Calculated properties

TaPtCoZn (F-43m) by GGA-PBEsol (remark: not the ground state; without LO-TO splitting) → highest Γ-point phonon frequency 189 cm^-1
FeHf2N (R3m) by MACE-MPA-0 (machine-learned potential) (remark: without LO-TO splitting) → highest Γ-point phonon frequency 331 cm^-1